Simulation summary

formula & space group & functional & result \\
\hline
HfTiInC & P-6m2, #187 & r2SCAN & ρλ product along the least favorable axis 81.8 ×10⁻¹⁶ Ω m² \\
LaAlGe & I41md, #109 & r2SCAN & ρλ product along the least favorable axis 153 ×10⁻¹⁶ Ω m² \\
PtRh5Te12 & C2/m & r2SCAN+rVV10 & ρλ product along the least favorable axis 70.1 ×10⁻¹⁶ Ω m² \\
SrZnSi & P63/mmc & r2SCAN & ρλ product along the least favorable axis 182 ×10⁻¹⁶ Ω m² \\
Sc2Mg2Pd3 & R-3m, #166 & r2SCAN & ρλ product along the least favorable axis 17.1 ×10⁻¹⁶ Ω m² \\
ScAuGa & Pnma, #62 & r2SCAN & ρλ product along the least favorable axis 23.6 ×10⁻¹⁶ Ω m² \\
Ti2MnNi2Al5 & P4/mbm, #127 & r2SCAN & ρλ product along the least favorable axis 32.9 ×10⁻¹⁶ Ω m² \\
TaWB & Cmcm, #63 & r2SCAN & ρλ product along the least favorable axis 16.8 ×10⁻¹⁶ Ω m² \\
Ag14ZnAl & Amm2 & r2SCAN & ρλ product along the least favorable axis 12.3 ×10⁻¹⁶ Ω m² \\
LaCo2GeB & I4mm, #107 & r2SCAN & ρλ product along the least favorable axis 24.2 ×10⁻¹⁶ Ω m² \\
CaY2 & I4/mmm, #139 & r2SCAN & ρλ product along the least favorable axis 51.1 ×10⁻¹⁶ Ω m²; degree of spin polarization of the current -45 % \\
Ag4Au3Sn2 & C2/m, #12 & r2SCAN & ρλ product along the least favorable axis 16.2 ×10⁻¹⁶ Ω m² \\